Calculated properties

With DFT (r2SCAN), we obtain for orthorhombic InAsO4 [Cmmm, no. 65] a formation enthalpy of -1.4 eV atom⁻¹. In experiments on InAsO4 (phase not stated), the formation enthalpy is -233.8 kcal/mol (298 K).
With MACE-MPA-0 (machine-learned potential), we obtain for CuPt-ordered Ga2AsSb [R3m, no. 160] (-1% uniaxial strain along [1-100]) a V/N of 27 A^3/atom.
Calculations on orthorhombic SrGa2In2 [Imm2, no. 44] (-2.4% biaxial strain in the (010) plane) with DFT (PBE) yield a density of electronic states g(E) within roughly 0.2 eV on either side of the Fermi level of 0.314 states/eV per atom, an E_strain of 7.124 meV per atom and an average in-plane normal stress (+ tensile, − compressive) of -1.829 GPa.
With DFT (PBEsol), we obtain for cubic Sr4P3 [I-43d, no. 220] (remark: doubtful) a density of electronic states g(E) within roughly 0.4 eV on either side of the Fermi level of 0.614 states/eV per atom.